DFT results

15R-SiC (R3m), As on Si's site, site 3a at 0 0 0.27 by r2SCAN with HSE06 band edges => charge-state transition level (+/0) referenced to the VBM 2.81 eV, charge-state transition level (+/0) under the CBM 0.05 eV; vs expt.: SiC (4H, P63mc): defect level below the conduction band 66.8 meV (for As, donor, hexagonal site), defect level below the conduction band 127 meV (for As, donor, cubic site)
ordered Mg0.5Zn0.5Se (Pmn21), point defect Li_Zn by r2SCAN+rVV10 with HSE06 band edges (remark: further charges may be stable) => charge-state transition level (0/−) referenced to the VBM 0.54 eV, charge-state transition level (0/−) under the CBM 2.47 eV
YAlTeO6 (P-31c), point defect Al_Y by DFT-HSE06 => charge-state transition level (2+/+) referenced to the VBM 0.20 eV, charge-state transition level (2+/+) under the CBM 5.44 eV, charge-state transition level (+/0) referenced to the VBM 0.75 eV, charge-state transition level (+/0) under the CBM 4.89 eV
RbAlSiO4 (Pna21), B on Si's site by DFT-HSE06 (remark: further charges may be stable) => charge-state transition level (+/0) referenced to the VBM 0.17 eV, charge-state transition level (+/0) under the CBM 6.08 eV, charge-state transition level (0/−) referenced to the VBM 1.86 eV, charge-state transition level (0/−) under the CBM 4.39 eV
CsOH (Pnma), point defect S_O by r2SCAN with HSE06 band edges (remark: further charges may be stable) => charge-state transition level (2+/0) referenced to the VBM 1.43 eV, charge-state transition level (2+/0) under the CBM 4.00 eV
CdInAsS (R3m), As on S's site by r2SCAN+rVV10 with HSE06 band edges => charge-state transition level (0/−) referenced to the VBM 0.04 eV, charge-state transition level (0/−) under the CBM 0.88 eV
Ca3Si8P14 (P21/c), point defect C_P, 4e (0.42, 0.68, 0.72) by r2SCAN with HSE06 band edges => charge-state transition level (0/−) referenced to the VBM 0.04 eV, charge-state transition level (0/−) under the CBM 1.49 eV
Lu2Ti4O11 (C2/c), point defect Mg_Lu by DFT-HSE06 => charge-state transition level (+/−) referenced to the VBM 1.10 eV, charge-state transition level (+/−) under the CBM 3.71 eV
SrCaP2 (P-62m), interstitial H by DD-RSH-CAM => charge-state transition level (+/−) referenced to the VBM 0.41 eV, charge-state transition level (+/−) under the CBM 0.94 eV
HfSnS3 (Pnma), point defect Nb_Hf by r2SCAN+rVV10 with HSE06 band edges => charge-state transition level (+/0) referenced to the VBM 0.84 eV, charge-state transition level (+/0) under the CBM 0.83 eV, charge-state transition level (0/−) referenced to the VBM 1.15 eV, charge-state transition level (0/−) under the CBM 0.52 eV, charge-state transition level (−/2−) referenced to the VBM 1.53 eV, charge-state transition level (−/2−) under the CBM 0.14 eV
AgCuCdSiSe4 (I-4), Mg on Cu's site by r2SCAN with HSE06 band edges => charge-state transition level (+/0) referenced to the VBM 1.36 eV, charge-state transition level (+/0) under the CBM 0.01 eV
rutile SnO2 (P42/mnm), vacancy of O next to a vacancy of O by DFT-r2SCAN (remark: at or just beyond a band edge in HSE06) => charge-state transition level (2+/+) referenced to the VBM 1.98 eV